{"formula": "breakup of surface-bound Ir(CH2CCH2)(CO)3 into adsorbed Ir(CO)3 and CH2CCH2 fragments on the (111) face of iridium already carrying 6.2 CH3C per square nanometer", "case": "surface cell area 1.61 nm²", "xc": "harmonic transition-state theory on r²SCAN+rVV10//rev-vdW-DF2", "remark": "the same calculation in rev-vdW-DF2 missed its lab check on clean surfaces' barriers; an adsorbed state may be short-lived", "log10 of the forward rate constant in s⁻¹ (200 °C)": 9.4, "log10 of the forward rate constant in s⁻¹ (300 °C)": 10.0, "log10 of the forward rate constant in s⁻¹ (400 °C)": 10.4}
{"formula": "H abstraction from CH3CH2OH* forming CH3CHOH* and H* on Rh(111) functionalized with 1.9 acac per nm²", "case": "1.57 nm² cell, acac: acetylacetonate", "xc": "harmonic transition-state theory on r²SCAN+rVV10//rev-vdW-DF2", "remark": "the same calculation in rev-vdW-DF2 missed its lab check on clean surfaces' barriers; the slab's lower magnetic state isn't used", "log10 of the forward rate constant in s⁻¹ (200 °C)": 4.8, "log10 of the forward rate constant in s⁻¹ (300 °C)": 6.2, "log10 of the forward rate constant in s⁻¹ (400 °C)": 7.2, "log10 of the backward rate constant in s⁻¹ (300 °C, per site at unit coverages)": 7.5}